{"formula": "Cu16Mg7TiO32", "sg": "C2, #5", "xc": "r²SCAN+U", "shear modulus [GPa]": 33, "Young's modulus [GPa]": 87}
{"formula": "Zr2BCl2", "sg": "R-3m, #166", "xc": "vdW-DF3-opt2", "volume [Å³ per atom]": 18.9}
{"formula": "B2AsP", "sg": "I-42d, #122", "xc": "HSE06", "computed least direct gap [eV]": 2.04, "computed band gap with spin-orbit coupling [eV]": 1.81, "density [g/cm³]": 4.23, "energy above competing phases [meV/atom]": 16}
{"formula": "monoclinic Y2MoO6", "case": "(110) facet", "xc": "r²SCAN", "surface energy [J/m²]": 0.90}
{"formula": "LiSi2As3", "sg": "Cc, #9", "xc": "r²SCAN+rVV10", "bulk modulus [GPa]": 61}
{"formula": "Pb2TeSe", "sg": "R-3m, #166", "xc": "r²SCAN+rVV10", "shear modulus [GPa]": 29, "Young's modulus [GPa]": 72}
{"formula": "PbMg16Ti7O32", "sg": "C2, #5", "xc": "r²SCANh", "formation energy [eV per atom]": -3.04}
{"formula": "K2Sr3Br8", "sg": "C2", "xc": "HSE06", "computed least direct gap [eV]": 5.60}